DFT results

- InGaZnO4 in the amorphous state, O atom (bonded to 1 In, 1 Ga and 2 Zn; 3.39 Å from the defect) at an O vacancy (charge +2; the missing O was bonded to 2 Ga and 1 Zn; nearest metals Ga at 2.3 Å, Zn at 2.6 Å, Ga at 3.0 Å, Ga at 3.4 Å and Zn at 3.4 Å): LAK on r2SCAN geometries (remark: such values missed their lab check; a learned potential made the glass) C_Q (e²qQ/h) of ¹⁷O 2.04 MHz